Computed values

AlGe2Bi (Cc); r²SCAN+rVV10; V/N: 27.2 Å³/atom